At the HSE06 level, the (100) surface of Rb2TlBr3 (Immm) (9.5 Å film) shows a mean nearest-neighbor separation of 3.242 angstrom, a geometric slab thickness excluding atomic radii of 7.299 angstrom and a smallest interatomic separation of 3.133 angstrom.

At the r2SCAN+D3(BJ) level, a two-dimensional crystal of monoclinic Se8 Ta1 Zr3 (C2/m, No. 12) (2-layer slab) shows a mean nearest-neighbor separation of 2.643 angstrom, a vertical height h between the lowest and highest atoms of 9.441 angstrom and an average interlayer spacing of 6.210 angstrom.

According to r²SCAN, the (100) surface of Ta2VRu5 (Pbam) (10.7 Å film) has a mean nearest-neighbor separation of 2.486 angstrom, a geometric slab thickness excluding atomic radii of 9.490 angstrom and a smallest interatomic separation of 2.284 angstrom.

At the r²SCAN level, the (101) face of tetragonal As1 Co1 Nb4 (P4/mcc, No. 124) (film thickness 3.9 Å) shows a mean nearest-neighbor separation of 2.485 angstrom, a geometric slab thickness excluding atomic radii of 3.004 angstrom and a smallest interatomic separation of 2.298 angstrom.